DFT results

[r²SCAN+rVV10] (010)-oriented CsDyZnSe₃ surface (Cmcm, orthorhombic), Cs-terminated, with 2 Se beneath, from the bulk band edges (remark: 4f levels left out): CBM depth below vacuum = 0.5 eV
[HSE06 hybrid DFT] Ba(PF6)F (P-1), (001) surface, ending in half a plane of F over F and F, from the bulk band edges: CBM depth below vacuum = 0.8 eV
[r2SCAN meta-GGA] (101̄0)-oriented La₃NiInS₇ surface (P6₃, hexagonal), terminated by half a plane of Ni, with S beneath, from the bulk band edges: CBM depth below vacuum = 4.2 eV
[r2SCAN meta-GGA] (100)-oriented cubic inverse perovskite Ca₃GeO surface, terminated by half a plane of Ca₂O, with CaGe beneath, from the bulk band edges (remark: The ionisation energy lies outside the usual range, so it may be wrong): CBM depth below vacuum = 1.3 eV
[r2SCAN meta-GGA] (110)-oriented HfTiO₄ surface (Cmmm, orthorhombic), O-terminated, with Hf beneath, from the bulk band edges: CBM depth below vacuum = 5.4 eV
[HSE06 hybrid DFT] C13H9MnNO5 (Imma), (110) surface, ending in H (out of C2H3) over O, H, C (out of 3 C), 2 C (out of C2H3) and C, from the bulk band edges: CBM depth below vacuum = 3.1 eV
[HSE06 hybrid DFT] (010)-oriented Ge₇Si₂₅ surface (P1, triclinic), Ge₂Si₆-terminated, with GeSi₇ beneath, from the bulk band edges: CBM depth below vacuum = 3.9 eV
[HSE06 hybrid DFT] (110)-oriented clinopyroxene MnGeO₃ surface, O-terminated, with Mn beneath, from the bulk band edges: CBM depth below vacuum = 3.9 eV
[HSE06 hybrid DFT] SrCu(OH)4·H2O (P2/c), (100) surface, ending in half a plane of O over H and H, from the bulk band edges: CBM depth below vacuum = 1.9 eV
[r²SCAN+U] (001)-oriented SrV(PO₄)₂ surface (C2/m, monoclinic), terminated by half a plane of Sr, with O beneath, from the bulk band edges: CBM depth below vacuum = 2.7 eV
[HSE06 hybrid DFT] (112̄0)-oriented Ba₇Sn(BO₃)₆ surface (R3̄, rhombohedral), terminated by half a plane of Ba₂O₂, with Ba beneath, from the bulk band edges: CBM depth below vacuum = -0.9 eV
[r²SCAN+rVV10] (001)-oriented GaSbS₃ surface (Pnma, orthorhombic), S-terminated, with Sb beneath, from the bulk band edges: CBM depth below vacuum = 4.2 eV
[r2SCAN meta-GGA] Ba2ZnGe2OS6 (P-421m), (100) surface, ending in S over Ba, from the bulk band edges: CBM depth below vacuum = 3.7 eV
[r²SCAN+U] YCrO3 (Pnma), (100) surface, ending in 2 O over Y, from the bulk band edges: CBM depth below vacuum = 2.6 eV
[HSE06 hybrid DFT] (110)-oriented Cu₂InGaTe₂Se₂ surface (C2, monoclinic), Te-terminated, with In beneath, from the bulk band edges: CBM depth below vacuum = 4.2 eV
[HSE06 hybrid DFT] (101)-oriented YMnAlO₅ surface (Pbam, orthorhombic), terminated by half a plane of O, with half a plane of Al, half a plane of Al, YO₄, half a plane of O and 2 Mn beneath, from the bulk band edges: CBM depth below vacuum = 3.8 eV